DFT results

Within HSE06, Cd5S3Se2 (No. 119) (-2% [001] uniaxial strain) is found to have a frequency of the lowest Γ-point optical mode (negative values denote imaginary frequencies) of 39.22 cm^-1.